Computed values

We ran SOGGA on La2YNi9 (space group #166) and found that its average DOS within approximately ±0.4 eV of the Fermi level is 1.013 states/eV per atom.

We ran hybrid DFT (HSE06) on Zr2HfTaC2N2 (space group #12) and found that its volume per atom is 11.9 Å³/atom.